Calculated properties

According to r2SCAN meta-GGA, BiPt$_{4}$Te$_{3}$ in Imm2, No. 44 has a net magnetic moment of 0.00 μB per atom.

At the r2SCAN meta-GGA level, NaBa2IO6 in Fm-3m shows a net magnetic moment of 0.00 μB per atom.